adsorbate-free Cu (111) facet, surface Cu atom (bonded to 9 Cu, and to Cl and P of the adsorbate; 0.2 Å above the adsorbate-free surface's top heavy atom) beside reacted PCl3 (split into P (on Cu) and 3 × Cl (on Cu)), surface concentration Γ = 1.14 nm⁻²; r²SCAN on r²SCAN+rVV10 geometries (remark: other products may be lower); ground-state Bader charge of Cu: 0.24 e; QTAIM charge of Cu in the presence of the core hole, including the hole's charge: 0.74 e